{"compound": "AlSi2O6", "space_group": "C222", "system": "Ga substituting for Al, 1 in 4", "method": "r2SCAN", "density of states within about 0.4 eV of the Fermi level [states/eV per atom]": 0.619}
{"compound": "ZrFeNi2Pd2", "space_group": "Imm2", "method": "WC", "density of states within about 0.4 eV of the Fermi level [states/eV per atom]": 1.067, "spin polarisation near the Fermi level [%]": -55.99, "largest spin moment on one atom [μB]": 2.875}